DFT results

Mn2Fe3Pt3Ni4 (space group Pm) by r2SCAN (remark: doubtful: it includes the strain energy of another functional's geometry) => ΔH_mix relative to Fe5Pt3Ni4 (Pm) and Mn5Pt3Ni4 (Pm) 4.587 meV atom⁻¹